* Mg2ZnN2(01-13) surface in P3m1: r2SCAN (remark: may be polar) surface formation energy 1.26 J m⁻²
* reidite (ZrSiO4), (103) slab: r2SCAN surface formation energy 1.43 J m⁻²
* Rb2Na2Sn2Sb2BrCl(10-17) surface in R3m: r²SCAN+rVV10 (remark: may be polar) surface formation energy 0.44 J m⁻²
* CsTaB2O6(010) surface in Pmn21: r²SCAN+rVV10 surface formation energy 0.58 J m⁻²
* LaLuSc2O6(010) surface in Pmc21: r2SCAN surface formation energy 1.29 J m⁻²
* Tl2Cd2O3(100) surface in P21/c: r2SCAN (remark: perhaps lowered by a distortion) surface formation energy 0.25 J m⁻²
* ZrNb7(101) surface in P4/mmm: r2SCAN surface formation energy 2.17 J m⁻²
* WSe2(10-16) surface in P63mc: r²SCAN+rVV10 (remark: may be polar) surface formation energy 1.18 J m⁻²